First-principles data

Q: What does r2SCAN+rVV10 give for In₄Sb₂Se₉ in #11?
A: The computed E_g is 1.3 eV.

Task: estimate the DFT (PBEsol) result for the (100) surface of La4GeSe3 in I4/mmm.
Answer: surface formation energy 0.6 J/m²